First-principles data

PBE gives orthorhombic V<sub>2</sub>B<sub>3</sub>(0 0 1) surface (space group Cmcm) (6.0 Å thick film) a density of electronic states g(E) within roughly 0.2 eV on either side of the Fermi level of 0.483 states/eV per atom.